1. HfZr2TiO8 in I-4: GGA-PBEsol (remark: doubtful: the cell and its end members may not have kept one structure) energy of mixing from HfZrO4 and ZrTiO4 in the I41/a structure 3.401 meV/atom